compound, case, method, remark, result
a free-standing (101) film of 8 cation layers cut from polar orthorhombic (Pca21) ZrO2, "polar axis c, 1×2 cell, with 1 × (OH⁻ added on the positive face and H⁺ added on the negative face) per 74 Å² cell", r²SCAN+rVV10, not checked against measurements, "interplanar spacing of cation planes 7 and 8, indexed from the surface the polarization points toward 1.632 Å"
"freestanding HfO2 membrane with (101) faces and 8 cation layers, derived from the polar oIII polymorph (Pca2_1)", "polar axis c, in-plane lattice relaxed, with areas as cut, with 1 × (OH⁻ added on the positive face and H⁺ added on the negative face) per 36 Å² cell", r²SCAN+rVV10, not checked against measurements, "interplanar spacing of cation planes 7 and 8, indexed from the surface the polarization points toward 1.632 Å"
"freestanding Hf0.5Zr0.5O2 membrane with (100) faces and 16 cation layers, derived from the tetragonal P42/nmc polymorph", "pristine surface, alternating planes of hafnium and zirconium, indexed using lattice parameters 3.6, 3.6 and 5.2 Å", r²SCAN+rVV10, not checked against measurements, "cation interlayer distance d_7,8, counted from the surface and averaged over the two sides of the slab 1.705 Å; cation interlayer distance d_8,9, counted from the surface and averaged over the two sides of the slab 1.869 Å"
a free-standing (110) film of 14 cation layers cut from zinc blende (F-43m) ZnO, "indexed on a 4.5 × 4.5 × 4.5 Å cell, bare", r²SCAN+rVV10, not checked against measurements, "cation interlayer distance d_7,8, counted from the surface and averaged over the two sides of the slab 1.604 Å"
freestanding MgO thin film with (210) surfaces and 19 cation layers derived from the Fm-3m rocksalt structure, clean slab, r²SCAN+rVV10, not checked against measurements, "cation interlayer distance d_7,8, counted from the surface and averaged over the two sides of the slab 0.937 Å; cation interlayer distance d_8,9, counted from the surface and averaged over the two sides of the slab 0.934 Å; cation interlayer distance d_9,10, counted from the surface and averaged over the two sides of the slab 0.937 Å"
a free-standing (010) film of 10 cation layers cut from β (C2/m) Ga2O3, "indexed on a 12.2 × 3.0 × 5.8 Å cell, with 2 × (O replaced by 2 F) on each face per 69 Å² cell", r²SCAN+rVV10, not checked against measurements, cation sublattice layer spacing L7–L8 (L1 at the face with the higher vacuum level E_vac) 1.500 Å; cation sublattice layer spacing L8–L9 (L1 at the face with the higher vacuum level E_vac) 1.589 Å; cation sublattice layer spacing L9–L10 (L1 at the face with the higher vacuum level E_vac) 1.388 Å
free-standing (110) film of 16 cation layers cut from zinc blende (F-43m) GaN, "Miller indices referred to a 4.5 × 4.5 × 4.5 Å cell, clean surface", r²SCAN+rVV10, not checked against measurements, "cation interlayer distance d_7,8, counted from the surface and averaged over the two sides of the slab 1.590 Å; cation interlayer distance d_8,9, counted from the surface and averaged over the two sides of the slab 1.590 Å"